Crystal, Space group, Method, Theoretical energy gap [eV]
CmBN₂, R3̄c, DFT-HSE06, 3.40
Ru₃MgSi₄, P1̄, DFT-HSE06, 0.51
Bi₃Sr₈AsTe₂, C2, DFT-HSE06, 1.63
Be₃B₁₃N₁₅, R3m, DD-RSH-CAM, 3.62
InNaK₂Sb₂, Ibam, DD-r2SCANH with spin-orbit coupling, 1.27
ZnInAl4As5Te, Pmc21, DFT-HSE06, 2.20
GeTeSe, Pna2₁, DFT-HSE06, 1.40
GaCsS₂-mC16, C2/c, DFT-HSE06, 4.42